crystal & space group & method & density of states within about 0.4 eV of the Fermi level [states/eV per atom] \\
\hline
ZrTa2C3 & C2/m & DFT-PBEsol & 0.294 \\